Calculated properties

Formula & Space group & Theory & Result & measured \\
\hline
Li7Si2 & P-3m1, no. 164 & DFT-PBE & density 1.32 g/cm³; decomposition energy (negative if stable) 12 meV per atom; E_coh 2.50 eV atom⁻¹; DOS(EF) 0.24 per eV per atom & Li7Si2 (Pbam): density 1.292 g/cm³ \\
Sn & R-3, no. 148 & DFT (r2SCAN) & density 6.26 g/cm³; E_coh 3.16 eV atom⁻¹; DOS(EF) 0.147 per eV per atom & Sn (I41/amd): cohesive energy 3.12 eV per atom (sublimation energy); Sn (phase not stated): density 7.3 g/cm³ (293 K, higher of two allotrope values) \\
MnInO3 & Pnma & r2SCAN+U & density 6.66 g/cm³; decomposition energy (negative if stable) 59 meV per atom & - \\
Cs3AuSn4 & Pmmn & DFT (r2SCAN) & density 5.06 g/cm³; decomposition energy (negative if stable) -60 meV per atom; E_coh 2.74 eV atom⁻¹ & - \\
RbBaBiHfO6 & F-43m, no. 216 & DFT (r2SCAN) & density 7.99 g/cm³; decomposition energy (negative if stable) 12 meV per atom; E_coh 5.29 eV atom⁻¹ & - \\
TiSiO4 & I41/amd & r2SCAN+U & density 3.99 g/cm³; decomposition energy (negative if stable) 118 meV per atom & - \\
Mn2FeTaO6 & R3, no. 146 & DFT (r2SCAN) & density 6.61 g/cm³; E_coh 5.93 eV atom⁻¹ & - \\
Fe3Zn & Fm-3m, no. 225 & DFT (r2SCAN) & density 7.96 g/cm³; decomposition energy (negative if stable) 55 meV per atom; E_coh 3.82 eV atom⁻¹; DOS(EF) 0.37 per eV per atom & - \\
Ag5SbTe4 & Cmc2_1, no. 36 & r2SCAN+rVV10 & density 7.25 g/cm³; decomposition energy (negative if stable) 36 meV per atom; E_coh 2.92 eV atom⁻¹ & - \\
Tl2BiSbO4 & C2, no. 5 & r2SCAN+rVV10 & density 8.32 g/cm³; decomposition energy (negative if stable) 47 meV per atom; E_coh 3.83 eV atom⁻¹ & - \\
ZnFe2O4 & R-3m & r2SCAN+U & density 5.08 g/cm³; decomposition energy (negative if stable) 124 meV per atom & ZnFe2O4 (spinel, Fd-3m): density 5.4 g/cm³ (X-ray density) \\
CsRbPd & Pnma, no. 62 & DFT (r2SCAN) & density 4.31 g/cm³; decomposition energy (negative if stable) 96 meV per atom; E_coh 1.78 eV atom⁻¹ & - \\
CaBrCl & P2_1/c, no. 14 & DFT-PBE & density 2.39 g/cm³; decomposition energy (negative if stable) 4 meV per atom; E_coh 3.83 eV atom⁻¹ & - \\
Zr5Pb3B & P6_3/mcm, no. 193 & DFT-PBEsol & density 9.73 g/cm³; DOS(EF) 0.54 per eV per atom & - \\
NaCuCr2Se4 & R3m & r2SCAN+rVV10 & density 5.36 g/cm³; decomposition energy (negative if stable) 28 meV per atom; E_coh 3.78 eV atom⁻¹ & - \\
Na2PdSe2 & Cmc2_1, no. 36 & r2SCAN+rVV10 & density 4.68 g/cm³; decomposition energy (negative if stable) -30 meV per atom; E_coh 3.36 eV atom⁻¹ & - \\